First-principles data

When the Ga_Mg–N_O complex in MgO [Fm-3m] (charge -1, spin 1/2, about C4v symmetry, nucleus: Mg with 6 O at 2.02 to 2.11 Å, 4.24 Å from the atom with the most spin, mean of 4 alike) is calculated with DD-PBE0 on HSE06 geometries (remark: this charge is never the stable one; the isotropic part lacks core polarization), the ²⁵Mg isotropic hyperfine coupling constant is -5.88 MHz and the axial component b of the ²⁵Mg hyperfine tensor (A∥ = A_iso + 2b) is -0.28 MHz.